Simulation summary

## InGaZnO4 with an amorphous structure, O atom (bonded to 3 In; 2.71 Å from the defect) at an O vacancy (charge 0; the missing O was bonded to 3 In and 1 Ga; nearest metals Ga at 1.8 Å, In at 2.0 Å, In at 2.3 Å, In at 2.6 Å and Ga at 3.6 Å)
LAK on r²SCAN geometries results
remark: such values missed their lab check; a learned potential made the glass; it may ionize in a larger cell
C_Q(¹⁷O): 4.51 MHz